| compound | symmetry | case | theory | remark | specific surface energy [J/m^2] |
|---|---|---|---|---|---|
| CdZn₂Se₃ (cadmium zinc selenide) | Cc | (33-1) surface | r2SCAN+rVV10 | - | 0.52 |
| Cs₂GeCl₄ | C2/m | (010) surface | r2SCAN+rVV10 | - | 0.23 |
| MgCr₃N₄ (magnesium chromium nitride) | P2₁/m | (011) surface | r2SCAN meta-GGA | - | 1.63 |
| ZnTa₂N₄ (zinc tantalum nitride) | Fd-3m | (310) surface | r2SCAN meta-GGA | - | 1.76 |
| MgHfNb₆O₁₁ (magnesium hafnium niobium oxide) | P2₁/m | (201) surface | r2SCAN meta-GGA | - | 1.42 |
| Sc3O4 | Cmcm | (120) surface | r2SCAN meta-GGA | - | 1.26 |
| TiTe₃ (titanium telluride) | P2₁/m | (10-3) surface | r2SCAN+D4 | perhaps lowered by a distortion | 0.22 |
| intermetallic LiIrPd₃Zn₃ | Cmme | (111) surface | r2SCAN meta-GGA | - | 1.56 |
| Ta4Rh3 | P6/mmm | (20-21) surface | r2SCAN meta-GGA | - | 2.61 |
| Ni₃GeN | Pm-3m | (310) surface, without spin polarization | r2SCAN meta-GGA | perhaps lowered by a distortion | 0.79 |
| HgAl2S4 | I-4 | (102) surface | r2SCAN meta-GGA | - | 0.62 |
| CoOsSiP₇ | Pc | (21-1) surface, without spin polarization | r2SCAN meta-GGA | may be polar | 1.30 |